Relaxed structures from a DFT study of Ga on Si's site near the interface of Si3N4 on the polar faces of GaN

They can include metastable forms and reference structures, such as a clean host or a free molecule. Learned potentials proposed many of the starting structures, and made any amorphous part.

A periodic cell (Ga151H42N292Si99, charge -1), relaxed in HSE06:
584
Lattice="11.0371 11.4701 0 -11.9201 11.4701 0 -0.2932 -0.2245 23.9293" pbc="T T T"
H -4.242 10.317 0.026
N -1.302 1.247 0.475
N 0.026 6.614 0.534
N -1.759 12.702 0.452
N -0.373 18.086 0.549
N -2.296 4.397 0.693
N -2.712 15.871 0.696
N 5.672 16.423 0.746
N -0.94 9.631 0.8
N -7.154 11.083 0.785
N 4.171 11.115 0.835
N -4.916 13.434 0.829
N 6.557 13.415 0.799
N 3.411 14.154 0.809
N 0.337 15.03 0.842
N -5.769 16.448 0.764
N 1.733 20.328 0.846
N -1.376 21.109 0.79
N 0.782 3.564 0.853
N 3.06 5.763 0.899
N -3.174 7.347 0.923
N -6.206 8.071 0.901
N 5.244 8.082 0.939
N 2.145 8.845 0.886
N 7.395 10.394 0.858
N -10.223 11.907 0.868
N -8.051 14.181 0.856
N 2.624 17.242 0.888
N -3.605 18.83 0.902
N -4.053 10.401 1.013
N 1.207 11.925 0.971
Ga -1.337 7.833 1.346
Ga -2.236 10.97 1.321
Ga 9.196 10.955 1.278
Ga 6.004 11.69 1.32
Ga -3.169 13.965 1.255
Ga 8.287 13.957 1.264
Ga -1.772 19.31 1.335
Ga 0.417 1.683 1.384
Ga -0.52 4.873 1.418
Ga -3.644 5.551 1.443
Ga 4.758 6.28 1.398
Ga 1.788 7.034 1.353
Ga 0.849 10.175 1.405
Ga -0.064 13.166 1.402
Ga 5.245 14.606 1.4
Ga -6.208 14.651 1.424
Ga 2.164 15.533 1.443
Ga -0.944 16.34 1.42
Ga 4.319 17.722 1.417
Ga 1.358 18.499 1.385
Ga 0.397 21.655 1.39
Ga 2.601 4.077 1.484
Ga 6.977 8.633 1.512
Ga -7.553 9.335 1.498
Ga 3.89 9.343 1.531
Ga -5.375 11.742 1.465
Ga -8.53 12.369 1.459
Ga 2.903 12.379 1.524
Ga -4.06 17.034 1.456
Ga -4.47 8.613 1.559
N -0.515 4.826 3.341
N -1.376 7.841 3.314
N -2.261 10.94 3.307
N 9.203 10.935 3.268
N 6.078 11.649 3.34
N -3.124 13.978 3.28
N 8.35 13.971 3.271
N -0.948 16.306 3.343
N -1.812 19.314 3.302
N 0.354 1.74 3.352
N 2.572 3.993 3.425
N -3.609 5.545 3.368
N 4.818 6.312 3.388
N 1.688 7.079 3.362
N 7.01 8.616 3.433
N -7.567 9.364 3.417
N 0.804 10.12 3.399
N -5.384 11.666 3.415
N -8.441 12.415 3.412
N -0.106 13.229 3.378
N -6.261 14.732 3.383
N 5.208 14.724 3.362
N 2.132 15.47 3.4
N -4.039 17.023 3.377
N 4.379 17.784 3.387
N 1.254 18.562 3.363
N 0.37 21.595 3.367
N -4.475 8.612 3.464
N 3.9 9.36 3.46
N 3.02 12.433 3.465
Ga 6.559 13.437 3.922
Ga 0.802 3.51 4.004
Ga -2.273 4.263 3.975
Ga 3.027 5.808 3.977
Ga -0.051 6.598 4.017
Ga -3.127 7.328 4.01
Ga 5.233 8.084 4.044
Ga 2.113 8.855 4.031
Ga -0.952 9.643 3.983
Ga -4.02 10.425 4.011
Ga 7.436 10.43 3.978
Ga -10.236 11.92 3.988
Ga 1.224 11.921 3.995
Ga -1.839 12.709 4.01
Ga 9.641 12.697 3.979
Ga -4.905 13.469 3.964
Ga -8.014 14.203 4.036
Ga 3.457 14.21 4.043
Ga 0.365 14.988 4.007
Ga -2.706 15.742 3.982
Ga -5.816 16.506 4.02
Ga 5.662 16.488 4.013
Ga 2.585 17.272 3.974
Ga -0.495 18.075 4.015
Ga -3.572 18.814 4.002
Ga 1.679 20.336 4.023
Ga -1.402 21.12 3.958
Ga -6.247 8.081 4.057
Ga -7.132 11.156 4.061
Ga 4.344 11.156 4.051
N -1.39 1.219 5.948
N -2.268 4.271 5.929
N -0.96 9.645 5.947
N 7.448 10.414 5.944
N 6.561 13.448 5.912
N -4.914 13.459 5.939
N -2.707 15.749 5.937
N 2.577 17.278 5.945
N -1.398 21.119 5.926
N 0.806 3.51 5.96
N 3.022 5.803 5.952
N -0.071 6.579 5.968
N -3.139 7.341 5.954
N -6.254 8.097 5.992
N 5.23 8.093 5.99
N -9.352 8.879 5.971
N 2.123 8.871 5.987
N -4.027 10.414 5.964
N -7.137 11.16 6.004
N 4.343 11.161 6.005
N -10.234 11.928 5.963
N 1.237 11.928 5.977
N -1.836 12.694 5.973
N -8.018 14.212 5.986
N 3.458 14.219 5.993
N 0.365 14.988 5.965
N -5.804 16.504 5.966
N 5.672 16.499 5.957
N -0.512 18.058 5.963
N -3.58 18.818 5.95
Ga 0.373 1.73 6.618
Ga -2.725 2.486 6.571
Ga 2.575 4.025 6.599
Ga -0.504 4.787 6.59
Ga -3.596 5.55 6.556
Ga 4.783 6.302 6.598
Ga 1.71 7.082 6.595
Ga -1.379 7.875 6.601
Ga -4.474 8.624 6.572
Ga 7 8.627 6.571
Ga -7.588 9.372 6.61
Ga 3.894 9.369 6.605
Ga 0.803 10.149 6.623
Ga -10.678 10.152 6.614
Ga -2.266 10.91 6.617
Ga 9.206 10.909 6.6
Ga -5.361 11.68 6.6
Ga 6.115 11.676 6.594
Ga -8.477 12.436 6.623
Ga 3.001 12.432 6.616
Ga -0.065 13.204 6.626
Ga -3.161 13.968 6.591
Ga -6.247 14.717 6.595
Ga 5.235 14.707 6.583
Ga 2.133 15.498 6.601
Ga -0.945 16.265 6.592
Ga -4.038 17.029 6.563
Ga 4.341 17.768 6.59
Ga 1.266 18.559 6.587
Ga -1.824 19.352 6.596
N -2.727 2.494 8.531
N -0.492 4.789 8.544
N -3.6 5.566 8.494
N -6.693 6.294 8.538
N 1.713 7.086 8.54
N -4.482 8.63 8.517
N 6.992 8.63 8.521
N -7.594 9.362 8.55
N -3.167 13.975 8.546
N -6.257 14.711 8.549
N 5.226 14.706 8.537
N -0.937 16.27 8.545
N -4.046 17.042 8.504
N 1.265 18.567 8.531
N 0.381 1.727 8.594
N 2.573 4.019 8.56
N 4.785 6.291 8.55
N -1.374 7.904 8.553
N 3.89 9.357 8.553
N -10.671 10.15 8.589
N 0.811 10.149 8.598
N -2.268 10.911 8.579
N 9.207 10.908 8.567
N -5.375 11.668 8.563
N 6.104 11.664 8.561
N -8.479 12.439 8.579
N 3.001 12.435 8.579
N -0.058 13.202 8.601
N 2.13 15.495 8.557
N -1.82 19.379 8.55
Ga -2.279 4.297 9.122
Ga -5.352 5.018 9.14
Ga -0.057 6.6 9.137
Ga -3.147 7.354 9.117
Ga -6.247 8.091 9.126
Ga 5.23 8.085 9.144
Ga -2.723 15.78 9.133
Ga -0.504 18.08 9.14
Ga -3.593 18.83 9.126
Ga -1.4 1.226 9.19
Ga 0.83 3.513 9.237
Ga 3.011 5.801 9.201
Ga -9.353 8.865 9.22
Ga 2.131 8.86 9.22
Ga -4.039 10.401 9.188
Ga 7.438 10.398 9.19
Ga -7.163 11.146 9.175
Ga 4.317 11.139 9.177
Ga -1.84 12.702 9.194
Ga 6.547 13.446 9.188
Ga -4.932 13.453 9.191
Ga -8.027 14.223 9.216
Ga 3.453 14.222 9.2
Ga 0.382 14.991 9.231
Ga -5.796 16.492 9.162
Ga 2.564 17.28 9.181
Ga -0.936 9.679 9.287
Ga -10.22 11.913 9.277
Ga 1.262 11.913 9.281
Ga -1.382 21.151 9.283
N -2.286 4.336 11.047
N -3.138 7.376 11.032
N -3.585 18.853 11.044
N -1.422 1.239 11.134
N -5.341 4.989 11.089
N 3.003 5.802 11.148
N -0.063 6.632 11.056
N 5.242 8.048 11.084
N -6.234 8.066 11.061
N -7.202 11.098 11.112
N 4.281 11.09 11.119
N -1.864 12.719 11.135
N -2.731 15.821 11.059
N -5.782 16.457 11.116
N 2.555 17.29 11.121
N -0.512 18.117 11.063
N 0.825 3.525 11.236
N -9.341 8.843 11.184
N 2.141 8.833 11.178
N -4.052 10.399 11.158
N 7.426 10.393 11.162
N -4.931 13.435 11.159
N 6.544 13.429 11.161
N -8.028 14.229 11.172
N 3.449 14.234 11.155
N 0.372 15.007 11.224
N -0.928 9.743 11.322
N -10.208 11.897 11.258
N 1.274 11.899 11.268
N -1.374 21.214 11.323
Ga -0.522 4.864 11.645
Ga -2.709 2.562 11.696
Ga -3.611 5.621 11.707
Ga -6.684 6.27 11.658
Ga 4.793 6.253 11.715
Ga -1.389 7.894 11.73
Ga -4.479 8.589 11.695
Ga 6.99 8.589 11.72
Ga -7.553 9.29 11.742
Ga -5.447 11.632 11.718
Ga 6.035 11.62 11.733
Ga -3.152 14.043 11.699
Ga -0.97 16.348 11.653
Ga -4.057 17.103 11.731
Ga -1.844 19.373 11.748
Ga 0.347 1.71 11.845
Ga 1.672 7.052 11.816
Ga 3.923 9.277 11.759
Ga 3.05 12.439 11.846
Ga -0.094 13.188 11.838
Ga -6.259 14.689 11.778
Ga 5.219 14.696 11.758
Ga 1.226 18.53 11.817
Ga 2.601 4.053 11.926
Ga -2.353 11.004 11.862
Ga 9.119 10.999 11.869
Ga -8.436 12.436 11.858
Ga 2.149 15.533 11.876
Ga -10.56 10.112 12.014
Ga 0.929 10.101 12.018
H 0.213 1.492 13.389
H -8.194 12.577 13.445
H 3.348 12.613 13.429
H -0.246 13.009 13.379
N -2.515 2.939 13.547
N -6.469 6.136 13.541
N -0.683 5.184 13.576
N -3.4 5.759 13.624
N 5.013 6.096 13.61
N -1.486 7.796 13.624
N -4.492 8.279 13.584
N 6.969 8.299 13.616
N -5.817 11.481 13.553
N 5.669 11.456 13.571
N -2.99 14.436 13.55
N -1.14 16.689 13.586
N 1.396 7.116 13.733
N -7.434 8.698 13.74
N 2.47 15.795 13.742
N -3.847 17.264 13.651
N 0.94 18.619 13.741
N -1.948 19.307 13.65
N 2.949 4.264 13.804
N 4.043 8.667 13.751
N -2.898 11.473 13.932
N -6.349 14.595 13.874
N 5.117 14.633 13.853
H -0.02 4.517 14.001
N -9.939 9.827 13.992
N 1.568 9.794 13.964
N 8.569 11.451 13.97
H -0.473 16.024 14.005
Si -2.32 4.564 14.072
Si -3.082 7.401 14.142
H -7.23 9.633 14.123
H 4.243 9.6 14.137
H -5.38 14.846 14.094
H 6.08 14.903 14.076
Si -2.778 16.057 14.086
Si -5.99 7.627 14.174
Si 5.482 7.61 14.21
Si -3.542 18.907 14.188
Si -0.218 6.816 14.254
Si 4.065 16.176 14.282
Si -0.68 18.324 14.27
H 0.006 14.134 14.426
Si -7.372 16.114 14.364
H 0.449 2.633 14.463
Si 2.373 8.312 14.507
H -2.156 10.982 14.48
H 9.311 10.959 14.511
Si 1.928 19.82 14.487
Si -4.519 11.181 14.621
Si -6.318 12.804 14.589
Si 5.158 12.818 14.552
Si 6.943 11.171 14.682
Si -3.085 13.191 14.705
Si 8.399 13.174 14.709
N 0.548 3.384 15.147
N 0.108 14.877 15.12
Si 1.721 15.413 15.221
Si 2.172 3.893 15.274
Si -10.607 10.59 15.301
Si 0.908 10.58 15.261
N -4.661 12.844 15.286
N 6.811 12.865 15.269
N 1.073 12.269 15.463
N -10.428 12.264 15.573
N -2.265 4.32 15.737
N -0.796 10.633 15.665
N -2.71 15.793 15.747
N -1.269 22.104 15.74
N -3.01 7.837 15.847
N 2.916 14.251 15.772
N -1.39 1.823 15.925
N -5.788 7.652 15.885
N 5.67 7.668 15.911
N -4.886 10.168 15.921
N -7.266 11.927 15.906
N 4.193 12.002 15.868
N -1.812 13.302 15.885
N -8.559 14.196 15.857
N -3.481 19.35 15.903
N -0.381 6.757 15.997
N 4.174 16.42 15.987
N -0.845 18.269 16.02
N 6.572 10.229 16.053
N -7.221 16.291 16.091
Si -0.867 3.444 16.168
N -8.678 8.038 16.174
N 2.769 7.99 16.192
Si 2.568 12.685 16.2
Si -1.299 14.921 16.15
Si -0.133 0.79 16.342
Si -0.54 12.26 16.261
Si -8.903 12.64 16.302
H -2.417 5.106 16.354
N 1.948 5.22 16.408
Si -4.436 8.579 16.426
H -2.864 16.568 16.379
N 1.493 16.718 16.384
Si 6.991 8.592 16.525
H 6.183 13.826 16.785
Si 4.121 14.92 16.808
Si -1.651 7.576 16.871
Si -7.097 7.926 16.89
Si 4.345 7.934 16.909
N -10.209 10.011 16.942
N 1.292 10.013 16.902
Si -6.205 10.858 16.914
Si 5.146 10.925 16.942
Si -2.132 19.048 16.925
Si -7.386 14.804 16.986
H -5.501 13.517 17.069
Si 0.051 17.207 17.13
Si 3.442 5.394 17.21
Si 0.498 5.729 17.156
Si 2.976 16.886 17.192
Si -0.355 10.192 17.293
N 5.496 14.221 17.439
Si -0.822 21.654 17.351
N -7.233 9.57 17.519
N 4.184 9.587 17.472
N -0.404 4.158 17.621
Si -8.963 9.148 17.613
N -0.832 15.653 17.596
Si 2.48 9.151 17.687
N -6.229 13.817 17.721
H -4.61 6.026 17.804
N 2.17 12.814 17.841
N -1.184 8.906 17.902
N -9.319 12.813 17.95
H -5.075 17.489 17.949
N -0.577 11.781 17.972
N -1.648 20.385 17.988
N -0.22 0.278 18.086
N -2.021 6.421 18.06
N 4.068 6.688 18.114
N -4.394 8.752 18.142
N 3.145 15.451 18.144
N -2.473 17.848 18.088
N 3.628 18.167 18.099
N 3.51 3.997 18.21
N 6.995 8.67 18.227
N -5.082 11.576 18.163
N 5.994 11.773 18.247
H 1.709 12.049 18.313
H -9.808 12.055 18.396
N 0.637 6.724 18.571
H -3.113 13.57 18.607
N 0.236 18.184 18.56
Si -3.484 6.003 18.755
Si -4.11 10.354 18.865
Ga 7.144 10.465 18.912
Si 5.509 13.276 18.874
Si 2.415 14.117 18.882
Si -3.923 17.441 18.861
Si -9.208 14.189 18.959
Si -1.379 3.86 19.073
N -2.233 13.636 19.108
Si -1.81 15.303 19.051
Si -6.008 12.736 19.154
N -1.814 2.18 19.265
Si -1.25 17.862 19.331
N -3.044 4.477 19.372
Si -0.866 6.498 19.376
N -9.336 8.823 19.351
N 2.075 8.821 19.41
Si -1.509 12.116 19.414
N -3.488 15.869 19.38
N -2.51 10.667 19.463
Si -1.064 0.658 19.572
Si -1.388 9.283 19.598
Si -4.958 8.106 19.707
H 8.288 13.676 19.668
Si -1.689 20.673 19.707
Si 4.323 6.221 19.829
Si 6.587 8.068 19.81
N 3.845 13.484 19.769
Si 3.861 17.742 19.82
N 9.042 10.583 19.859
Si 1.203 18.711 19.95
N 1.363 3.01 20.007
Si 1.627 7.245 19.951
N -6.909 11.371 19.965
N -0.492 4.96 20.072
N -8.026 13.73 20.099
N 1.209 14.472 20.057
N -0.851 16.34 20.053
N -3.978 6.816 20.227
N 4.155 10.6 20.181
N -6.428 16.32 20.168
N 4.993 16.356 20.182
N 2.593 5.827 20.278
N -1.601 7.755 20.278
N -6.558 7.907 20.273
N -4.813 9.731 20.313
N 6.156 14.07 20.27
N 2.18 17.312 20.266
N -4.272 18.315 20.33
N -1.821 19.112 20.287
N 4.997 7.755 20.355
N 1.769 11.805 20.378
N -5.46 13.903 20.374
Si -4.325 4.228 20.456
N -0.089 9.919 20.498
N -9.727 11.772 20.529
Si -4.749 15.469 20.455
Si 1.176 4.653 20.625
N 6.704 9.643 20.614
Si -9.686 10.041 20.609
Si 0.838 16.081 20.628
Si 1.662 10.059 20.741
Si 3.462 11.964 20.698
Si 4.576 14.746 20.727
N -0.378 21.315 20.653
Si -6.651 9.726 20.815
Si -8.095 12.186 20.813
Si -6.959 14.799 20.766
Si 1.21 1.595 21.1
Si 4.952 9.442 21.071
H -0.477 10.631 21.116
N -0.877 12.432 21.111
Si 0.79 13.004 21.055
N -0.386 0.915 21.248
H -0.738 22.12 21.175
Si 8.144 10.148 21.443
Si -2.767 7.347 21.454
N 0.656 7.306 21.5
H 0.189 8.212 21.486
Si -2.997 18.775 21.463
N 0.372 18.79 21.604
H -0.174 19.65 21.585
N -8.283 9.862 21.695
Si -4.174 10.07 21.91
N -3.491 11.718 22.146
N 8.115 11.769 22.11
N -4.118 4.356 22.199
N -4.503 15.737 22.189
N -3.179 20.273 22.232
N 0.812 4.831 22.331
N -3.269 8.702 22.314
N 2.168 9.876 22.328
N 4.087 14.967 22.341
N 0.429 16.237 22.328
N -1.923 6.009 22.352
N -5.9 10.141 22.41
N 3.665 12.29 22.38
N -7.35 15.08 22.417
N -2.262 17.421 22.363
N -1.312 3.058 22.549
H -6.126 6.039 22.547
H -4.294 12.267 22.472
N -7.801 12.399 22.487
Si -2.06 12.712 22.496
N -1.757 14.479 22.538
Si -1.572 1.306 22.577
N 1.739 2.313 22.572
H 5.55 6.099 22.552
Si -0.156 6.222 22.631
H 7.266 12.011 22.62
N 1.244 13.674 22.578
N 4.933 9.611 22.713
Si -0.503 17.646 22.666
Si -2.497 4.403 22.859
Si -2.899 15.826 22.851
Si 5.304 16.14 22.93
Si -6.087 16.178 22.942
Si 3.587 10.59 22.984
Si -7.378 10.819 22.969
Si 3.005 13.718 23.019
Si -0.017 14.768 23.048
Si 0.432 3.368 23.063
Si -8.441 13.871 23.067
H -1.264 9.398 23.71
H -1.765 20.829 23.697
H -3.513 7.292 23.844
H -6.463 7.902 23.813
H 1.908 8.783 23.776
H 6.915 10.031 23.791
H -3.942 18.698 23.819
H 1.497 20.093 23.756
H 4.934 8.123 23.859
